Simulation summary

1. C$_{10}$H$_{13}$NaO$_9$ (space group P-1): r2SCAN+rVV10 electrons per atom (filled shells, H 1s) 0.6, band centre from the valence band top (filled shells, H 1s) -5.97 eV, electrons per atom (filled shells, C 2p) 2.6, band centre from the valence band top (filled shells, C 2p) -4.63 eV, electrons per atom (filled shells, O 2p) 4.8, band centre from the valence band top (filled shells, O 2p) -3.24 eV
2. Mg8Pt2Zn (space group Immm): DFT (r2SCAN) electrons per atom (filled shells, Pt 5d) 9.5, band centre from the Fermi level (filled shells, Pt 5d) -3.42 eV, electrons per atom (filled shells, Zn 3d) 10, band centre from the Fermi level (filled shells, Zn 3d) -7.46 eV
3. NbV2Pt (space group P42/mmc): DFT (r2SCAN) electrons per atom (filled shells, Nb 4d) 4.4, band centre from the Fermi level (filled shells, Nb 4d) -2.58 eV, electrons per atom (filled shells, V 3d) 3.9, band centre from the Fermi level (filled shells, V 3d) -1.57 eV, electrons per atom (filled shells, Pt 5d) 8.8, band centre from the Fermi level (filled shells, Pt 5d) -4.47 eV
4. Pd12AlSb3 (space group P4/mmm): DFT (r2SCAN) electrons per atom (filled shells, Sb 5p) 3.0, band centre from the Fermi level (filled shells, Sb 5p) -5.12 eV